Simulation summary

Te₂W (P6̄m2) was studied in r2SCAN + SOC (remark: The undoped crystal's own electrons and holes change the coefficient by 10 μV/K or more up to 10¹⁹ per cm³ at 900 K, and the second set's often at heavier doping and lower temperature too. Those values hang on the gap, and on giving electrons and holes the same relaxation time. r2SCAN usually makes a gap too narrow), where its intrinsic conductivity per unit relaxation time (σ/τ) at T = 600 K equals 0.0052 ×10¹⁸ per Ω m s and its intrinsic conductivity per unit relaxation time (σ/τ) at T = 900 K equals 0.11 ×10¹⁸ per Ω m s.

Ba3AgUS6 (R-3c) was studied in r2SCAN+rVV10, where its net spin moment equals 0.0 μB/atom.